Simulation summary

Al2GaPN2 (space group C2); PET-OMAD-S (machine-learned potential); mixing energy relative to Al2GaP3 and Al2GaN3 in the Immm structure 275.5 meV per atom